Crystal	Space group	Method	net magnetization [Bohr magnetons per atom]
rosiaite-type calcium metaantimonate	-	DFT (r2SCAN)	0.00
Nb5Si2As	I4/mcm	DFT (r2SCAN)	0.00